First-principles data

crystal  symmetry  case  theory  remark  result
orthorhombic Ge3Si11  Imm2  -  PBE  -  harmonic mean of the directional hole effective masses 0.191 m_e
Pt4SeS7  -  sheet, +2% biaxial strain in its plane  PBE  -  harmonic mean of the directional hole effective masses 1.082 m_e; energy difference ΔE with respect to the unstrained lattice 8.940 meV/atom; mean in-plane 2D stress (positive = tensile) 1.998 N/m
LiNbO3-type ZnTiO3  R3c  +1.5% uniaxial strain along [1-100]  PBE  -  harmonic mean of the directional hole effective masses 1.993 m_e; energy difference ΔE with respect to the unstrained lattice 1.324 meV/atom; uniaxial tensile stress (negative in compression) 2.750 GPa
monoclinic WMo3O12  Pm  (001)-plane biaxial strain: -1%  PBE  -  harmonic mean of the directional hole effective masses 1.732 m_e
orthorhombic TaNbO5  Pmc21  -  r2SCAN  doubtful  harmonic mean of the directional hole effective masses 4.370 m_e
monoclinic GeSiO4  Cc  -  LDA  doubtful  harmonic mean of the directional hole effective masses 3.859 m_e
hexagonal WMoTe4  P-6m2  -  GLLB-SC  doubtful  harmonic mean of the directional hole effective masses 0.498 m_e
cubic potassium hexafluorogallate  Fm-3m  -  PBEsol  doubtful  harmonic mean of the directional hole effective masses 5.314 m_e
rhombohedral Li4AgI5  R-3m  -  PBE  -  harmonic mean of the directional hole effective masses 0.970 m_e
tetragonal cadmium gallate  I-4  -  AM05  doubtful  harmonic mean of the directional hole effective masses 4.445 m_e
monoclinic MoSeTe  Pm  -  rev-vdW-DF2  -  harmonic mean of the directional hole effective masses 1.768 m_e
tetragonal LaLuAl2O6  I-42m  +2% uniaxial strain parallel to [110]  PBEsol  doubtful  harmonic mean of the directional hole effective masses 2.774 m_e
orthorhombic MgZn2O3  Imm2  uniaxially strained by +2% along [010], zero transverse strain  vdW-DF  -  harmonic mean of the directional hole effective masses 0.746 m_e
Ca3Ti2SnO9  P4/mmm  -  optB88-vdW  doubtful  harmonic mean of the directional hole effective masses 1.184 m_e
orthorhombic LiScSe2  Imma  -  LDA  -  harmonic mean of the directional hole effective masses 0.341 m_e; polycrystalline shear modulus in the Voigt-Reuss-Hill approximation 43.03 GPa; Hill-averaged Young's modulus 106.1 GPa; frequency of the highest optical mode at Γ in the computed cell 285.1 1/cm; Poisson's ratio (Voigt–Reuss–Hill average) 0.233; longitudinal sound velocity vl (polycrystalline) 5.209 km/s
rhombohedral BaAl2TiO6  R32  at 4.5 GPa  PBE  doubtful  harmonic mean of the directional hole effective masses 0.975 m_e
trigonal CdZnTe2  P3m1  -  r2SCAN  -  harmonic mean of the directional hole effective masses 0.268 m_e
tetragonal BaPbZr2O6  P4/mmm  -0.8% uniaxial strain parallel to [001]  PBEsol  doubtful  harmonic mean of the directional hole effective masses 1.496 m_e
monoclinic Cd3Zn3S5Se  Cm  -  LDA  -  harmonic mean of the directional hole effective masses 0.298 m_e
trigonal SnSi7C8  P3m1  (0001)-plane biaxial strain: +2.4%  r2SCAN+SOC  -  harmonic mean of the directional hole effective masses 0.775 m_e
monoclinic In2GaAl2Sb5  Cm  -  PBEsol  -  harmonic mean of the directional hole effective masses 0.062 m_e
h-boron nitride  -  uniaxially strained by +1.6% along [1-100], zero transverse strain  rev-vdW-DF2  doubtful  harmonic mean of the directional hole effective masses 0.967 m_e
monoclinic CuAlCl2Br2  Cm  -  PBE+D3(BJ)  doubtful  harmonic mean of the directional hole effective masses 2.797 m_e
rhombohedral Li2VNbO6  R3  -  PBEsol  -  harmonic mean of the directional hole effective masses 1.936 m_e
triclinic cesium strontium bromide  P1  -  PBE  doubtful  harmonic mean of the directional hole effective masses 1.753 m_e
half-Heusler ScPdSb  -  -  revPBE  -  harmonic mean of the directional hole effective masses 0.311 m_e
cubic NaTaO3  Pm-3m  -  r2SCAN  doubtful  harmonic mean of the directional hole effective masses 1.589 m_e
tetragonal Ba2ZrPbO6  P4/mmm  -  PBEsol  doubtful  harmonic mean of the directional hole effective masses 1.174 m_e
α-quartz germania  -  -  PBE  doubtful  harmonic mean of the directional hole effective masses 4.498 m_e
PbGeSSe  Pmc21  -1.5% biaxial strain in the (010) plane  PW91  -  harmonic mean of the directional hole effective masses 1.579 m_e
ζ-niobium(V) oxide  -  -0.8% uniaxial strain parallel to [010]  PBE  -  harmonic mean of the directional hole effective masses 3.768 m_e
rhombohedral ScLu2AlO6  R3  -  PBE  doubtful  harmonic mean of the directional hole effective masses 2.323 m_e